B2Zr [#191], interstitial Sn diffusion
functional: r2SCAN
remark: not checked against measurements
E_int − E_min, with E_int for the true interstitial and E_min for the lowest-energy form, on a host site: 4.48 eV

B2Ta [#191], interstitial Si diffusion
functional: PBEsol on r²SCAN geometries
remark: not checked against measurements
E_int − E_min, with E_int for the true interstitial and E_min for the lowest-energy form, on a host site: 3.07 eV